Computed values

When WMoB2O8 [P-4] (1:1 superlattice) is calculated with PBEsol, the theoretical energy gap is 0.00 eV.

We ran PBEsol on Pt3Ti2 [Cmcm] and found that its theoretical energy gap is 0.00 eV.